BaPt2B2 (Cmcm) by r2SCAN meta-GGA => theoretical VBM–CBM gap 0.00 eV
orthorhombic BeCaC (Pnma) by r2SCAN+rVV10 => static relative permittivity 21.6
rhombohedral CdRh3Ba2 (R-3m) by derived from r2SCAN and from Eliashberg theory (on PBEsol's linear response) => superconducting thermodynamic critical field Bc at T = 0 K 6 mT
orthorhombic ZnCu2GeO4 (Pmn21) by r2SCAN+rVV10 => volume 11.5 A^3/atom